Calculated properties

Q: What does r²SCAN give for Ca4SnAs7 [Cm, monoclinic] (remark: doubtful)?
A: The energy of mixing from CaSn2 and CaAs2 in the Cmcm structure is 1.590 meV/atom.